Task: estimate the DFT (LDA) result for TiSi2C3 (P3m1, #156) (under an applied pressure of 20 GPa).
Answer: computed band gap Eg 1.16 eV

Task: estimate the DFT-PBEsol result for Sr5CaGeO8 (Immm).
Answer: enthalpy of formation -2.62 eV/atom

Task: estimate the DFT (r2SCAN) result for Cs2H2FCl3 (Fmm2) (+2.4% uniaxial strain along [100]).
Answer: a-axis length 8.961 Å, cell parameter along the b axis 9.968 Å, lattice parameter c 10.20 Å, density 2.868 g/cc, average nearest-neighbor distance 1.939 Å and minimum first-shell distance around Cs 3.512 Å

Q: What does HLE17 give for Cs4SSe (R-3m)?
A: The average electron effective mass is 0.41 m₀.

Task: estimate the PET-OMat-S (machine-learned potential) result for Sr2Zn2In2Cd3Ga (C2) (remark: doubtful: it relaxed to a cell whose proportions differ from the given one's by over 8%).
Answer: volume per atom 25.4 Å³/atom

Task: estimate the r2SCAN+rVV10 result for YRu2Si2 (Fmmm).
Answer: D(E) averaged from about 0.4 eV below to about 0.4 eV above EF 0.450 states/eV per atom

Task: estimate the r2SCAN+rVV10 result for AlInMgO4 (R3m, #160).
Answer: average electron effective mass 0.32 m₀

Task: estimate the DFT-PBEsol result for SrAu2Cd (R-3m) (remark: without LO-TO splitting).
Answer: ω_max(Γ) 150 cm⁻¹

Q: What does optPBE-vdW give for ThLaSe4Cl4 (C2, #5)?
A: The D(E) averaged from about 0.4 eV below to about 0.4 eV above EF is 0.152 states/eV per atom.

Q: What does hybrid DFT (HSE06) give for RhPdCuAl (F-43m)?
A: The computed band gap Eg is 0.00 eV.

Q: What does DFT (LDA) give for NiCN2 (R-3m, #166) ((0001) in-plane biaxial strain of -4.5%, no out-of-plane cell relaxation)?
A: The maximum local spin moment is 0.974 μB.

Q: What does DFT-PBEsol give for Al3CuTi (P3m1, #156) (remark: without LO-TO splitting)?
A: The ω_max(Γ) is 368 cm⁻¹.